First-principles data

crystal; space group; theory; result
sodium strontium mercury antimonide (Na2SrHgSb2); P3m1; PBEsol, Reuss's bound at 300 K; PBEsol-calculated K_Reuss at room temperature 30.1 GPa
rubidium lutetium fluoride (RbLu2F7); Cmmm; DFT-r2SCAN; ε(0) 7.9
bismuth bromide (BiBr3); C2/m; DFT-r2SCAN; optical dielectric constant 4.56
Cd1 Cl1 Hg1 P1; C2/m; DFT-HSE06; calculated bandgap 1.25 eV
Br1 Cl2 Cs1 Ge1; P31; r²SCAN+rVV10; "mass per unit volume 3.67 g/cc; energy relative to competing phases 3 meV atom⁻¹; crystal binding energy relative to isolated atoms 3.27 eV atom⁻¹"
sodium beryllium phosphide (NaBeP); P63/mmc; r²SCAN+rVV10; volume 16.9 Å³ per atom
sodium gold telluride (NaAuTe); Cmcm; DFT-HSE06; calculated bandgap 2.40 eV
actinium ruthenium germanide (AcRu2Ge2); I4/mmm; DFT-PBEsol; "minimum eigenvalue of the electron-phonon resistivity tensor ρe-ph at room temperature 9.24 micro-ohm cm; maximum-to-minimum directional resistivity ratio 2.92; electron-phonon resistivity at 77 K in the Ziman approximation 2.83 micro-ohm cm; phonon-limited temperature coefficient of resistivity α (300 K) 0.36 % per K; Drude transport lifetime τtr at room temperature 19.0 fs; plasma frequency (PBEsol) 3.96 eV"